Relaxed structures from a DFT study of interstitial H in amorphous In-Y oxide (In:Y = 5:1)

They can include metastable forms and reference structures, such as a clean host or a free molecule. Learned potentials proposed many of the starting structures, and made any amorphous part.

A periodic cell (HIn50O90Y10, charge +1), relaxed in r2SCAN:
151
Lattice="12.6419 0 0 0 12.6419 0 0 0 12.6419" pbc="T T T"
O 4.166 10.442 0.027
O 5.279 0.402 0.059
In 7.378 12.579 0.189
In 11.233 4.792 0.393
O 7.599 7.472 0.402
O 2.25 2.55 0.467
In 12.214 8.121 0.478
In 9.793 10.513 0.53
In 4.417 2.261 0.559
In 2.789 7.47 0.589
O 12.463 1.195 0.709
O 3.475 5.403 0.717
O 1.485 9.046 0.934
O 10.635 6.726 0.974
Y 5.753 5.877 1.142
O 9.935 3.425 1.241
O 0.964 6.466 1.249
In 10.432 1.28 1.318
In 1.656 4.412 1.295
O 4.712 8.001 1.342
O 8.091 1.416 1.521
In 7.749 3.482 1.51
O 6.487 11.033 1.573
In 1.568 0.948 1.853
O 5.571 3.476 1.881
O 2.112 11.548 1.892
In 4.442 11.712 1.887
O 3.719 1.055 2.201
In 8.809 7.3 2.218
O 9.459 9.371 2.268
O 12.329 4.334 2.351
O 7.583 5.559 2.374
O 12.062 8.49 2.654
In 12.213 6.452 2.973
Y 1.105 9.906 3.227
In 7.766 10.473 3.161
O 9.166 11.996 3.19
O 10.53 1.683 3.338
O 2.638 4.037 3.283
In 10.295 3.81 3.398
O 5.079 6.236 3.434
In 5.018 8.444 3.428
O 7.14 8.479 3.429
O 11.967 11.258 3.425
O 10.174 6.081 3.583
In 8.216 1.192 3.724
O 1.084 1.727 3.736
O 8.217 3.355 3.695
Y 4.497 2.44 3.768
O 4.643 10.664 3.788
O 6.172 0.913 3.853
In 3.1 5.998 4
O 2.844 8.303 4.031
In 10.812 9.613 4.159
In 6.836 4.981 4.271
In 0.797 3.713 4.44
O 0.981 5.959 4.418
In 10.939 0.053 4.602
O 1.795 11.041 5.031
O 11.435 3.99 5.077
In 1.698 0.423 5.212
O 3.734 0.876 5.237
O 5.29 3.917 5.161
O 12.608 9.069 5.227
In 5.648 12.119 5.218
O 9.408 8.55 5.327
O 7.359 10.829 5.251
O 7.773 6.28 5.566
In 9.905 6.561 5.604
O 5.226 8.546 5.62
In 3.425 9.877 5.638
O 9.097 0.836 5.683
In 7.384 8.656 5.923
O 10.586 11.012 5.99
O 12.427 0.422 6.085
O 3.082 6.137 6.091
Y 1.099 7.447 6.201
O 11.781 6.664 6.611
O 1.072 3.671 6.672
O 7.642 3.648 6.798
Y 0.109 10.675 6.803
In 8.733 11.546 6.784
In 4.825 6.95 6.875
O 4.642 11.135 6.856
O 5.995 0.939 7.002
In 11.803 4.565 7.033
In 5.611 3.217 7.118
O 2.048 9.26 7.153
In 9.002 2.2 7.309
In 3.916 0.557 7.354
O 1.936 0 7.5
O 3.586 2.752 7.633
O 9.773 5.686 7.626
In 2.682 4.739 7.667
In 7.749 5.508 7.699
O 6.807 7.388 7.69
O 10.982 2.736 7.796
O 7.601 10.03 7.843
Y 0.126 1.416 8.068
O 4.956 5.228 8.056
O 8.607 0.362 8.346
O 1.571 6.6 8.394
O 12.136 9.076 8.481
O 4.367 8.141 8.59
In 5.419 10.074 8.598
Y 11.016 7.224 8.818
O 12.472 12.017 8.967
In 6.606 0.697 9.108
O 12.013 5.079 9.103
O 5.925 2.684 9.167
Y 2.28 8.629 9.289
O 4.207 0.559 9.476
O 8.821 2.842 9.493
In 5.901 7.041 9.639
O 3.55 10.561 9.621
In 1.915 12.053 9.615
O 1.584 1.765 9.771
In 3.652 2.53 9.772
In 10.616 3.732 9.829
O 2.605 4.419 9.839
O 7.382 5.494 9.813
In 8.254 9.792 9.967
O 9.869 11.085 9.952
O 6.306 11.484 9.953
O 9.285 7.899 10.089
In 11.776 10.32 10.151
In 0.943 5.693 10.345
Y 9.641 0.598 10.394
O 6.372 8.925 10.399
O 11.435 1.933 10.556
In 7.114 3.428 10.672
O 1.177 10.131 10.652
O 12.108 7.175 11.029
O 7.58 1.192 11.102
O 2.46 7.048 11.143
In 4.504 11.866 11.11
O 10.197 5.226 11.248
H 11.337 6.581 11.22
In 3.834 5.288 11.267
O 4.714 3.345 11.443
In 8.477 6.397 11.456
In 0.656 2.072 11.622
O 5.348 6.603 11.604
O 2.369 12.562 11.636
O 0.374 4.273 11.985
O 7.985 10.472 12.121
O 11.468 9.848 12.247
O 7.38 4.558 12.391
In 1.983 10.737 12.538
Y 6.152 9.18 12.618
O 9.758 12.533 12.594

A periodic cell (HIn50O90Y10, charge +1), relaxed in HSE06:
151
Lattice="12.6419 0 0 0 12.6419 0 0 0 12.6419" pbc="T T T"
O 5.282 0.429 0.046
Y 6.186 9.202 0.037
O 4.193 10.466 0.045
In 7.373 12.609 0.211
O 7.614 7.447 0.342
In 11.239 4.801 0.404
O 2.227 2.547 0.5
In 12.22 8.12 0.484
In 9.803 10.514 0.504
In 4.401 2.264 0.561
In 2.779 7.452 0.566
O 12.463 1.201 0.727
O 3.463 5.394 0.7
O 1.493 9.038 0.92
O 10.65 6.729 0.982
Y 5.742 5.875 1.117
O 0.963 6.466 1.245
In 10.437 1.299 1.331
O 9.948 3.435 1.258
In 1.656 4.418 1.307
O 4.69 7.984 1.307
O 8.1 1.43 1.54
In 7.75 3.488 1.513
O 6.503 11.097 1.582
In 1.566 0.947 1.872
O 5.566 3.462 1.872
O 2.095 11.55 1.88
In 4.445 11.718 1.887
O 3.726 1.046 2.201
In 8.791 7.315 2.174
O 12.335 4.348 2.349
O 9.486 9.392 2.251
O 7.568 5.563 2.352
O 12.079 8.488 2.659
In 12.208 6.455 2.974
O 7.094 8.506 3.138
Y 1.096 9.918 3.23
In 7.774 10.471 3.16
O 10.529 1.676 3.348
O 2.633 4.059 3.295
O 9.143 12.001 3.268
In 10.302 3.809 3.408
O 5.061 6.235 3.421
In 5.021 8.435 3.407
O 11.96 11.25 3.453
O 10.172 6.087 3.584
In 8.217 1.209 3.744
O 8.228 3.37 3.69
O 1.119 1.728 3.758
Y 4.511 2.419 3.772
O 4.65 10.666 3.779
O 6.183 0.92 3.897
In 3.098 6.01 4.013
O 2.874 8.327 4.04
In 6.825 4.994 4.246
In 10.807 9.607 4.153
In 0.813 3.723 4.443
O 0.989 5.987 4.406
In 10.926 0.044 4.615
O 1.798 11.033 5.033
O 5.329 3.881 5.146
O 11.458 3.982 5.067
In 1.696 0.408 5.227
O 3.729 0.861 5.242
O 12.591 9.065 5.233
In 5.635 12.101 5.215
O 9.335 8.55 5.261
O 7.348 10.812 5.263
O 7.745 6.261 5.571
In 9.87 6.577 5.59
O 5.289 8.531 5.596
In 3.424 9.861 5.63
O 9.104 0.856 5.709
O 10.562 11.001 5.999
O 12.425 0.397 6.094
O 3.095 6.175 6.095
In 7.396 8.719 6.067
Y 1.084 7.441 6.207
O 1.092 3.74 6.648
O 11.761 6.661 6.589
Y 0.085 10.652 6.793
In 8.726 11.581 6.776
O 7.651 3.625 6.859
In 4.849 6.967 6.871
O 4.638 11.111 6.85
O 5.988 0.92 7.02
In 11.806 4.571 7.02
In 5.62 3.209 7.12
O 2.045 9.249 7.149
In 9.028 2.201 7.343
In 3.922 0.558 7.352
O 1.944 0.029 7.512
O 3.599 2.759 7.632
In 2.706 4.755 7.648
O 9.753 5.724 7.597
In 7.741 5.505 7.692
O 6.826 7.396 7.72
O 11.008 2.742 7.802
O 7.613 10.059 7.87
O 4.979 5.225 7.993
Y 0.117 1.372 8.089
O 8.612 0.363 8.362
O 1.562 6.617 8.389
O 12.084 9.08 8.465
O 4.395 8.147 8.591
In 5.402 10.096 8.629
Y 11.004 7.218 8.801
O 12.491 11.991 8.964
In 6.607 0.701 9.113
O 11.991 5.088 9.092
O 5.931 2.676 9.181
Y 2.301 8.62 9.281
O 4.179 0.558 9.47
O 8.854 2.837 9.516
O 3.549 10.555 9.635
In 1.924 12.036 9.614
In 5.923 7.069 9.662
O 1.553 1.761 9.797
In 3.612 2.519 9.759
In 10.648 3.715 9.85
O 2.596 4.432 9.8
O 7.383 5.496 9.801
In 8.265 9.781 9.995
O 9.877 11.076 10.003
O 6.281 11.503 9.95
O 9.282 7.892 10.072
In 11.785 10.304 10.146
In 0.935 5.697 10.319
Y 9.629 0.585 10.421
O 6.378 8.941 10.438
O 11.425 1.912 10.57
O 1.183 10.109 10.642
In 7.138 3.422 10.652
O 12.104 7.162 11.021
O 7.59 1.18 11.106
O 2.455 7.032 11.13
In 4.503 11.886 11.119
H 11.342 6.569 11.215
O 10.197 5.202 11.262
In 3.809 5.261 11.259
O 4.632 3.315 11.431
In 8.489 6.376 11.424
In 0.638 2.083 11.644
O 5.339 6.537 11.571
O 2.382 12.526 11.621
O 0.362 4.273 11.976
O 7.989 10.481 12.133
O 11.464 9.824 12.236
O 7.374 4.516 12.377
In 2.008 10.718 12.531
O 9.756 12.541 12.632

A periodic cell (HIn50O90Y10, charge -1), relaxed in r2SCAN:
151
Lattice="12.6419 0 0 0 12.6419 0 0 0 12.6419" pbc="T T T"
O 5.288 0.397 0.017
O 4.161 10.431 0.002
In 7.374 12.568 0.173
In 11.212 4.827 0.318
In 12.241 8.059 0.306
O 2.25 2.549 0.446
In 4.418 2.259 0.494
O 7.69 7.515 0.481
In 9.784 10.492 0.512
O 3.511 5.394 0.642
In 2.834 7.475 0.572
O 12.46 1.197 0.677
O 1.487 9.027 0.897
O 10.674 6.716 1.009
O 9.931 3.451 1.218
Y 5.731 5.897 1.207
In 10.422 1.305 1.281
In 1.682 4.426 1.265
O 1.023 6.461 1.259
O 8.082 1.424 1.497
In 7.729 3.492 1.496
O 4.675 8.05 1.462
O 6.473 11.031 1.582
In 1.561 0.927 1.809
O 5.544 3.449 1.848
O 2.088 11.523 1.876
In 4.434 11.676 1.86
O 3.708 1.012 2.121
In 8.82 7.3 2.29
O 9.453 9.385 2.28
O 12.332 4.341 2.364
O 7.574 5.559 2.422
O 12.069 8.503 2.597
In 12.216 6.475 2.93
Y 1.096 9.882 3.204
In 7.753 10.472 3.16
O 9.152 12.001 3.173
O 10.551 1.689 3.299
O 2.624 4.048 3.27
In 10.297 3.83 3.369
O 11.971 11.258 3.402
O 5.059 6.24 3.509
In 5.002 8.449 3.503
O 7.13 8.486 3.463
O 10.186 6.108 3.635
In 8.192 1.19 3.695
O 1.128 1.72 3.706
Y 4.442 2.406 3.689
O 8.234 3.339 3.656
O 6.148 0.876 3.805
O 4.59 10.66 3.788
In 3.086 5.979 4.067
O 2.794 8.283 4.141
In 10.81 9.608 4.114
In 6.886 4.954 4.338
In 0.745 3.704 4.39
O 0.96 5.948 4.434
In 10.925 0.052 4.561
O 5.344 3.785 5.012
O 1.76 11.026 5.028
O 11.398 3.938 5.08
In 1.682 0.406 5.201
O 3.719 0.876 5.226
O 12.571 9.048 5.215
O 7.33 10.841 5.243
In 5.603 12.106 5.186
O 9.4 8.584 5.305
O 9.09 0.828 5.641
O 7.779 6.341 5.575
In 9.904 6.614 5.677
O 5.205 8.586 5.659
In 3.372 9.874 5.687
In 7.389 8.676 5.962
O 10.564 11.024 5.954
O 12.406 0.425 6.056
O 3.086 6.082 6.178
Y 1.075 7.45 6.211
O 7.738 3.645 6.645
O 11.777 6.642 6.648
O 0.986 3.591 6.658
Y 0.034 10.654 6.807
O 4.607 11.164 6.849
In 8.72 11.577 6.754
In 4.862 6.961 6.897
O 5.995 0.933 6.978
In 5.685 3.154 6.982
In 11.729 4.562 7.034
O 1.972 9.281 7.187
In 9.009 2.203 7.264
In 3.913 0.603 7.35
O 1.938 0.051 7.475
O 5.545 5.166 7.538
O 3.61 2.851 7.613
In 2.478 4.701 7.685
In 7.672 5.519 7.69
O 9.735 5.689 7.697
O 10.967 2.708 7.793
O 6.854 7.528 7.756
O 7.611 10.111 7.845
Y 0.124 1.428 8.029
O 8.61 0.386 8.325
O 1.552 6.611 8.387
O 11.998 9.099 8.444
O 4.351 8.188 8.556
In 5.422 10.095 8.569
O 12.46 12.019 8.928
Y 11.032 7.192 9.032
In 6.616 0.754 9.111
O 5.944 2.734 9.109
O 12.052 5.011 9.11
Y 2.271 8.615 9.316
O 4.202 0.616 9.466
O 8.782 2.851 9.456
H 4.693 5.679 9.529
O 3.542 10.592 9.595
In 1.899 12.076 9.6
In 3.656 2.596 9.748
In 5.915 7.115 9.725
O 1.573 1.748 9.752
In 10.58 3.736 9.799
O 2.513 4.409 9.843
O 7.409 5.568 9.865
O 6.296 11.537 9.916
In 8.244 9.839 9.963
O 9.864 11.122 9.973
In 11.759 10.309 10.143
O 9.281 7.974 10.186
Y 9.629 0.625 10.385
In 0.923 5.749 10.414
O 6.346 9.021 10.383
O 11.407 1.953 10.578
In 7.102 3.503 10.643
O 1.171 10.176 10.61
O 12.282 7.321 10.935
O 7.583 1.22 11.103
O 2.537 7.094 11.136
In 4.501 11.867 11.081
O 10.096 5.143 11.236
In 3.954 5.41 11.176
O 4.732 3.379 11.409
In 8.502 6.436 11.509
In 0.649 2.107 11.597
O 2.377 12.559 11.634
O 5.397 6.889 11.83
O 0.373 4.276 12.013
O 7.958 10.476 12.127
O 11.488 9.887 12.253
O 7.312 4.592 12.413
In 1.972 10.725 12.514
Y 6.121 9.097 12.622
O 9.745 12.53 12.588

A periodic cell (HIn50O90Y10, charge -1), relaxed in HSE06:
151
Lattice="12.6419 0 0 0 12.6419 0 0 0 12.6419" pbc="T T T"
O 5.284 0.412 0.01
O 4.181 10.445 0.002
In 7.367 12.58 0.192
In 11.213 4.821 0.336
In 12.252 8.051 0.294
O 7.717 7.509 0.446
In 4.406 2.261 0.495
O 2.233 2.545 0.479
In 9.766 10.464 0.464
O 3.507 5.399 0.625
In 2.831 7.467 0.562
O 12.46 1.197 0.704
O 1.491 9.022 0.878
O 10.707 6.713 1.017
O 9.943 3.445 1.242
Y 5.719 5.886 1.186
In 10.424 1.3 1.301
In 1.688 4.433 1.271
O 1.033 6.46 1.26
O 4.675 8.043 1.441
O 8.083 1.429 1.516
In 7.731 3.489 1.497
O 6.488 11.06 1.585
In 1.564 0.93 1.834
O 5.541 3.436 1.843
In 4.44 11.677 1.849
O 2.075 11.527 1.86
O 3.719 1.005 2.128
In 8.815 7.305 2.27
O 9.449 9.395 2.256
O 12.341 4.35 2.369
O 7.559 5.566 2.399
O 12.08 8.505 2.605
In 12.217 6.479 2.921
Y 1.086 9.895 3.205
In 7.756 10.476 3.16
O 9.131 12.006 3.242
O 10.545 1.677 3.315
O 2.622 4.067 3.281
In 10.304 3.822 3.379
O 7.122 8.499 3.414
O 11.961 11.249 3.433
O 5.042 6.241 3.492
In 5.005 8.448 3.484
O 10.185 6.116 3.624
In 8.195 1.205 3.718
O 1.151 1.725 3.728
Y 4.466 2.394 3.696
O 8.241 3.354 3.652
O 6.161 0.882 3.845
O 4.599 10.661 3.767
In 3.082 5.992 4.074
O 2.81 8.298 4.134
In 10.811 9.6 4.106
In 6.872 4.971 4.308
In 0.755 3.718 4.39
O 0.965 5.97 4.421
In 10.909 0.04 4.583
O 5.386 3.761 5.012
O 1.768 11.025 5.022
O 11.413 3.95 5.074
In 1.686 0.398 5.213
O 3.718 0.874 5.23
O 12.563 9.047 5.221
In 5.591 12.092 5.181
O 9.384 8.581 5.275
O 7.317 10.83 5.251
O 7.783 6.326 5.553
O 5.214 8.573 5.639
O 9.091 0.839 5.67
In 9.903 6.622 5.657
In 3.368 9.864 5.68
In 7.388 8.686 5.965
O 10.546 11.021 5.974
O 12.41 0.404 6.06
O 3.093 6.094 6.182
Y 1.067 7.448 6.209
O 11.777 6.632 6.629
O 0.988 3.628 6.65
O 7.753 3.625 6.717
Y 0.01 10.634 6.797
O 4.601 11.157 6.835
In 8.706 11.586 6.753
In 4.869 6.971 6.894
O 5.988 0.938 7
In 5.7 3.165 7.001
In 11.723 4.563 7.036
O 1.969 9.274 7.179
In 3.925 0.62 7.348
In 9.028 2.191 7.305
O 1.955 0.097 7.48
O 5.565 5.183 7.516
O 3.625 2.879 7.626
In 2.475 4.715 7.677
In 7.68 5.533 7.669
O 9.73 5.73 7.665
O 6.862 7.535 7.737
O 10.987 2.709 7.81
O 7.614 10.125 7.857
Y 0.129 1.403 8.029
O 8.61 0.378 8.345
O 1.541 6.624 8.382
O 11.966 9.107 8.438
O 4.367 8.198 8.546
In 5.418 10.109 8.571
O 12.489 12.004 8.919
Y 11.036 7.196 9.011
In 6.618 0.757 9.119
O 5.954 2.726 9.136
O 12.023 5.022 9.112
Y 2.291 8.617 9.303
O 4.164 0.627 9.463
O 8.813 2.836 9.491
H 4.692 5.692 9.511
O 3.541 10.593 9.59
In 1.91 12.071 9.593
In 3.616 2.596 9.747
In 5.923 7.117 9.714
O 1.536 1.757 9.779
In 10.607 3.716 9.834
O 2.501 4.431 9.819
O 7.414 5.575 9.853
O 6.258 11.551 9.902
In 8.26 9.824 9.951
O 9.874 11.113 10.014
In 11.772 10.307 10.136
O 9.286 7.962 10.166
Y 9.613 0.611 10.416
In 0.916 5.753 10.401
O 6.361 9.016 10.372
O 11.383 1.937 10.628
In 7.13 3.508 10.626
O 1.177 10.16 10.605
O 12.27 7.299 10.931
O 7.586 1.195 11.111
O 2.537 7.091 11.129
In 4.495 11.883 11.078
In 3.95 5.414 11.159
O 10.07 5.098 11.275
O 4.654 3.375 11.407
In 8.512 6.431 11.482
In 0.628 2.11 11.625
O 2.386 12.531 11.616
O 5.407 6.876 11.816
O 0.362 4.275 12.016
O 7.943 10.473 12.109
O 11.47 9.854 12.234
O 7.293 4.554 12.405
In 1.992 10.713 12.505
Y 6.129 9.086 12.606
O 9.733 12.519 12.63

A periodic cell (In50O90Y10), relaxed in r2SCAN:
150
Lattice="12.6419 0 0 0 12.6419 0 0 0 12.6419" pbc="T T T"
O 4.149 10.448 0.021
O 5.276 0.407 0.055
In 7.379 12.584 0.186
In 11.23 4.836 0.331
In 12.185 8.041 0.294
O 7.569 7.49 0.436
O 2.255 2.536 0.477
In 9.822 10.527 0.537
In 4.422 2.264 0.566
In 2.783 7.476 0.601
O 12.466 1.203 0.701
O 3.472 5.418 0.741
O 10.45 6.753 0.78
O 1.46 9.028 0.915
Y 5.773 5.89 1.14
O 9.951 3.449 1.242
O 0.917 6.446 1.196
In 10.435 1.306 1.313
In 1.653 4.404 1.286
O 4.706 8.015 1.36
O 8.092 1.419 1.525
In 7.751 3.484 1.512
O 6.468 11.036 1.575
In 1.566 0.939 1.854
O 5.568 3.461 1.902
O 2.097 11.535 1.881
In 4.422 11.697 1.883
O 3.717 1.039 2.206
In 8.804 7.311 2.234
O 9.433 9.386 2.267
O 12.331 4.357 2.351
O 7.59 5.563 2.397
O 12.023 8.463 2.561
In 12.269 6.471 2.987
Y 1.079 9.875 3.193
In 7.748 10.482 3.161
O 9.16 11.995 3.183
O 10.536 1.689 3.336
O 2.635 4.006 3.29
In 10.297 3.838 3.373
In 4.999 8.435 3.447
O 11.955 11.238 3.393
O 5.092 6.232 3.452
O 7.122 8.491 3.459
O 10.21 6.123 3.569
In 8.221 1.194 3.722
O 1.065 1.694 3.741
O 8.227 3.354 3.691
Y 4.505 2.429 3.768
O 4.626 10.659 3.794
O 6.178 0.903 3.865
In 3.141 5.941 4.05
O 2.831 8.271 4.058
In 10.799 9.591 4.112
In 6.855 4.973 4.293
In 0.774 3.686 4.422
O 1.021 5.935 4.432
In 10.939 0.04 4.583
O 1.774 11.018 5.014
O 11.422 3.999 5.058
In 1.693 0.4 5.228
O 3.73 0.875 5.24
O 5.295 3.907 5.151
O 12.596 9.027 5.177
In 5.635 12.112 5.223
O 9.402 8.552 5.292
O 7.348 10.828 5.255
O 7.787 6.289 5.574
In 9.921 6.581 5.634
O 5.204 8.543 5.641
O 9.095 0.819 5.672
In 3.407 9.876 5.653
In 7.386 8.657 5.912
O 10.57 10.995 5.957
O 12.413 0.389 6.084
O 3.129 6.08 6.153
Y 1.106 7.441 6.203
O 11.802 6.64 6.61
O 1.02 3.606 6.651
O 7.679 3.661 6.761
Y 0.055 10.638 6.795
In 8.732 11.548 6.78
In 4.867 6.95 6.919
O 4.633 11.149 6.862
O 6.001 0.971 7.021
In 11.756 4.559 7.026
In 5.651 3.248 7.125
O 2.032 9.255 7.169
In 8.988 2.187 7.29
In 3.933 0.603 7.358
O 1.957 0.054 7.487
O 3.614 2.84 7.641
In 2.529 4.71 7.668
In 7.729 5.527 7.718
O 9.779 5.683 7.66
O 6.886 7.491 7.704
O 10.97 2.705 7.752
O 7.603 10.086 7.871
O 5.344 5.263 8.026
Y 0.11 1.4 8.077
O 8.604 0.356 8.344
O 1.57 6.598 8.375
O 12.054 9.084 8.425
O 4.395 8.111 8.635
In 5.438 10.079 8.606
O 12.498 11.974 8.924
Y 11.067 7.188 8.984
In 6.617 0.733 9.141
O 12.079 4.995 9.095
O 5.945 2.722 9.203
Y 2.289 8.595 9.316
O 4.208 0.591 9.478
O 8.825 2.806 9.46
O 3.564 10.562 9.606
In 1.924 12.038 9.585
In 6.007 7.06 9.673
O 1.602 1.788 9.751
In 3.663 2.567 9.78
In 10.64 3.678 9.783
O 2.628 4.473 9.82
O 7.51 5.564 9.88
In 8.271 9.819 9.978
O 9.892 11.098 9.961
O 6.298 11.517 9.972
In 11.784 10.277 10.14
O 9.331 7.962 10.175
Y 9.644 0.592 10.392
In 0.92 5.737 10.406
O 6.385 8.967 10.412
O 11.483 1.865 10.472
O 1.196 10.14 10.617
In 7.191 3.501 10.662
O 12.275 7.31 10.913
O 7.601 1.213 11.121
In 4.49 11.877 11.107
O 10.109 5.02 11.239
O 2.536 7.058 11.153
In 3.853 5.319 11.278
O 4.681 3.368 11.463
In 0.673 2.051 11.607
In 8.642 6.452 11.563
O 5.373 6.624 11.617
O 2.342 12.559 11.62
O 0.389 4.246 11.993
O 7.998 10.49 12.142
O 11.51 9.901 12.257
O 7.345 4.568 12.429
In 1.954 10.725 12.524
Y 6.149 9.187 12.627
O 9.769 12.549 12.599

A periodic cell (HIn50O90Y10, charge +1), relaxed in r2SCAN:
151
Lattice="12.6419 0 0 0 12.6419 0 0 0 12.6419" pbc="T T T"
O 4.172 10.433 0.017
O 5.275 0.394 0.062
In 7.365 12.586 0.197
In 11.22 4.819 0.325
In 12.18 8.021 0.288
O 2.255 2.533 0.465
O 7.565 7.468 0.456
In 4.417 2.254 0.57
In 2.768 7.474 0.587
In 9.784 10.559 0.613
O 12.473 1.177 0.688
O 3.46 5.406 0.739
O 10.46 6.721 0.811
O 1.424 9.037 0.877
O 9.939 3.443 1.242
Y 5.733 5.874 1.183
O 0.917 6.443 1.177
In 10.445 1.307 1.296
In 1.644 4.393 1.288
O 4.686 8.003 1.368
O 8.099 1.416 1.508
In 7.747 3.478 1.539
O 6.458 11.016 1.593
In 1.574 0.936 1.845
O 5.568 3.465 1.9
O 2.12 11.529 1.884
In 4.431 11.702 1.901
O 3.721 1.047 2.215
In 8.808 7.29 2.248
O 12.325 4.35 2.341
O 9.416 9.365 2.294
O 7.583 5.547 2.403
O 12.015 8.47 2.543
In 12.251 6.469 2.955
O 9.155 11.975 3.132
Y 1.072 9.873 3.18
In 7.728 10.469 3.182
O 10.527 1.678 3.323
O 2.645 4.006 3.282
In 10.311 3.826 3.378
O 11.941 11.236 3.361
O 5.095 6.232 3.462
In 4.996 8.437 3.456
O 7.119 8.47 3.491
O 10.208 6.116 3.58
In 8.23 1.177 3.707
O 1.055 1.704 3.721
O 8.235 3.345 3.711
O 6.183 0.907 3.849
Y 4.514 2.44 3.776
O 4.635 10.663 3.812
In 3.128 5.954 4.019
O 2.829 8.288 4.04
In 10.795 9.593 4.116
In 6.873 4.973 4.316
In 0.798 3.697 4.425
O 1.009 5.948 4.393
In 10.95 0.042 4.571
O 1.762 11.03 4.996
O 11.44 3.999 5.061
In 1.698 0.415 5.203
O 3.729 0.88 5.233
O 5.295 3.929 5.175
O 12.596 9.032 5.164
In 5.649 12.135 5.235
O 9.411 8.557 5.33
O 7.348 10.832 5.26
O 7.837 6.276 5.59
In 9.964 6.592 5.635
In 3.406 9.897 5.628
O 9.095 0.809 5.659
O 5.204 8.545 5.656
In 7.378 8.629 5.912
O 10.585 11.002 5.946
O 12.423 0.406 6.067
O 3.089 6.108 6.109
Y 1.133 7.448 6.171
O 11.84 6.628 6.62
O 1.083 3.637 6.651
O 7.646 3.682 6.808
Y 0.094 10.659 6.77
In 8.742 11.521 6.774
In 4.804 6.954 6.92
O 4.621 11.159 6.857
O 5.987 0.98 6.999
In 11.823 4.536 7.02
In 5.604 3.272 7.148
O 2.044 9.263 7.149
In 8.972 2.178 7.271
In 3.91 0.597 7.354
O 1.941 0.015 7.488
O 10.958 2.712 7.738
O 3.587 2.779 7.657
In 2.634 4.746 7.709
In 7.806 5.528 7.733
O 9.824 5.746 7.707
O 6.806 7.376 7.705
O 7.577 10.024 7.838
Y 0.117 1.41 8.056
O 4.943 5.249 8.127
O 8.579 0.348 8.322
O 1.539 6.613 8.387
O 12.132 9.093 8.431
O 4.35 8.141 8.631
In 5.367 10.064 8.572
Y 11.232 7.149 8.906
O 12.466 12.003 8.915
In 6.591 0.724 9.102
O 12.108 4.965 9.095
O 5.938 2.725 9.184
Y 2.221 8.609 9.317
O 4.264 0.577 9.475
O 8.815 2.799 9.457
O 3.527 10.567 9.627
In 1.898 12.052 9.605
In 5.912 7.033 9.67
O 1.603 1.736 9.758
In 3.655 2.538 9.792
In 10.627 3.688 9.766
O 2.586 4.422 9.874
O 7.461 5.555 9.862
O 9.848 11.111 9.874
O 6.315 11.473 9.921
In 8.127 10.002 9.982
In 11.753 10.329 10.099
Y 9.638 0.611 10.371
In 0.936 5.707 10.434
O 9.397 8.022 10.351
O 6.391 8.918 10.42
O 11.471 1.884 10.475
In 7.16 3.441 10.669
O 1.133 10.18 10.657
O 12.287 7.287 10.895
H 9.98 8.411 11.037
O 7.575 1.186 11.098
O 2.551 7.054 11.143
In 4.502 11.868 11.105
O 10.097 5.035 11.224
In 3.856 5.289 11.28
O 4.711 3.341 11.46
In 0.663 2.058 11.603
In 8.516 6.294 11.633
O 5.383 6.588 11.639
O 2.39 12.561 11.629
O 0.374 4.232 12.003
O 11.185 9.656 12.088
O 7.964 10.526 12.153
O 7.346 4.535 12.424
In 2.007 10.729 12.526
Y 6.139 9.163 12.64
O 9.801 12.541 12.573
